WC run on BaZnGa3 [I-4m2] finished: mean density of states in a window of roughly ±0.2 eV centred on E_F = 0.353 states/eV per atom
HSE06 run on ScGaAl [Pmma] finished: mean density of states in a window of roughly ±0.2 eV centred on E_F = 0.311 states/eV per atom
PBEsol+SOC run on Ta2MoPd [P4/mmm] finished: mean density of states in a window of roughly ±0.2 eV centred on E_F = 0.824 states/eV per atom, mean magnitude of the group velocity on the Fermi surface = 3.927 10⁵ m/s
HSE06 run on Sc2RuIn [P4/mmm], under 6 GPa finished: mean density of states in a window of roughly ±0.2 eV centred on E_F = 0.227 states/eV per atom, mean magnitude of the group velocity on the Fermi surface = 7.536 10⁵ m/s